First-principles data

Within HSE06 hybrid DFT, In$_3$Ga$_2$AsSb$_4$ [R3m] (-1.5% [0001] uniaxial strain) is found to have a calculated minimum direct band gap of 0.204 eV, a strain energy of 2.027 meV/atom and an applied uniaxial stress (σ > 0 for tension) of -1.391 GPa. Within SCAN+rVV10, Mg2Cd2HgSeTe4 [Cm] (-3% biaxial strain in the (010) plane, other dimensions held) is found to have a calculated minimum direct band gap of 1.168 eV. Within HSE06+D3(BJ), LiCuHfBr6 [R3] (+0.75% shear strain between [1-100] and [0001]) is found to have a calculated minimum direct band gap of 3.560 eV, a strain energy of 0.032 meV/atom and a shearing stress (τ) of 0.048 GPa. InScO$_3$ [Imma] (in the YScO$_3$ lattice) was studied in QSGW, where its calculated minimum direct band gap equals 3.621 eV. H$_4$SnNCl$_3$ [R3] (pressurized to 1.5 GPa) was studied in HSE06+D3, where its calculated minimum direct band gap equals 2.252 eV. Ag6TeO6 [R-3] was studied in HSE06 hybrid DFT, where its calculated minimum direct band gap equals 1.809 eV. Within BLYP, AuCu$_2$VSe$_4$ [P-42m] is found to have a calculated minimum direct band gap of 0.694 eV. LaYO$_3$ (lanthanum yttriate) [P-3m1] (pressurized to 7.5 GPa) was studied in vdW-DF3-opt2, where its calculated minimum direct band gap equals 3.903 eV.